First-principles data

double perovskite Ba2LuBiO6 was studied in r²SCAN, where its density equals 8.07 g/cm^3, its energy above the convex hull of competing phases equals -112 meV per atom and its crystal binding energy relative to isolated atoms equals 5.45 eV per atom.

KPtSe in P-6m2 was studied in r²SCAN, where its density equals 6.73 g/cm^3, its energy above the convex hull of competing phases equals 226 meV per atom, its crystal binding energy relative to isolated atoms equals 3.69 eV per atom and its N(E_F) equals 0.59 per eV per atom.

Within GGA-PBE, CaLaScO4 in Cmc2_1 is found to have a density of 4.75 g/cm^3, an energy above the convex hull of competing phases of 80 meV per atom and a crystal binding energy relative to isolated atoms of 6.52 eV per atom.

AgCl5 in R3m was studied in GGA-PBE, where its density equals 2.19 g/cm^3, its energy above the convex hull of competing phases equals 20 meV per atom and its crystal binding energy relative to isolated atoms equals 1.78 eV per atom.

Ti3RhIr2Bi3 in Imm2 was studied in r2SCAN+rVV10, where its density equals 11.49 g/cm^3, its energy above the convex hull of competing phases equals 54 meV per atom and its crystal binding energy relative to isolated atoms equals 5.39 eV per atom.

CsInGa2 in Imm2 was studied in r²SCAN, where its density equals 5.48 g/cm^3, its energy above the convex hull of competing phases equals 4 meV per atom and its crystal binding energy relative to isolated atoms equals 2.43 eV per atom.

Within r²SCAN, Rb5Au4O8F in Pmmm is found to have a density of 7.21 g/cm^3, an energy above the convex hull of competing phases of 28 meV per atom and a crystal binding energy relative to isolated atoms of 3.36 eV per atom.

sodium metaniobate in P2/m was studied in GGA-PBE, where its density equals 4.12 g/cm^3, its energy above the convex hull of competing phases equals 81 meV per atom and its crystal binding energy relative to isolated atoms equals 5.92 eV per atom. Measurements on NaNbO3 (orthorhombic, Pbcm) find a density of 4.55 g/cm³.

Within r²SCAN, Pt2In3 in P-3m1 is found to have a density of 12.13 g/cm^3, an energy above the convex hull of competing phases of 14 meV per atom, a crystal binding energy relative to isolated atoms of 4.31 eV per atom and a N(E_F) of 0.20 per eV per atom.

Within r2SCAN+rVV10, BaInAlSe4 in I222 is found to have a density of 4.75 g/cm^3, an energy above the convex hull of competing phases of 25 meV per atom and a crystal binding energy relative to isolated atoms of 4.13 eV per atom.

Li4Mn2P2S in P4/nmm was studied in r²SCAN, where its density equals 2.66 g/cm^3, its energy above the convex hull of competing phases equals 2 meV per atom and its crystal binding energy relative to isolated atoms equals 3.52 eV per atom.

KNiRhF6 in F-43m was studied in r2SCAN+U, where its density equals 4.15 g/cm^3.

Within r2SCAN+rVV10, KGdGeTe4 in P21 is found to have a density of 5.30 g/cm^3 and a crystal binding energy relative to isolated atoms of 3.68 eV per atom.

Within r²SCAN, LuPb3 in I4/mmm is found to have a density of 11.67 g/cm^3, an energy above the convex hull of competing phases of 55 meV per atom, a crystal binding energy relative to isolated atoms of 3.40 eV per atom and a N(E_F) of 0.61 per eV per atom.

ScIr3B2 in P6/mmm was studied in r²SCAN, where its density equals 13.85 g/cm^3, its energy above the convex hull of competing phases equals 57 meV per atom, its crystal binding energy relative to isolated atoms equals 6.98 eV per atom and its N(E_F) equals 0.15 per eV per atom.

Within r²SCAN, Cu3O4 in Pnnm is found to have a density of 5.35 g/cm^3, an energy above the convex hull of competing phases of 49 meV per atom, a crystal binding energy relative to isolated atoms of 3.91 eV per atom and a N(E_F) of 0.20 per eV per atom.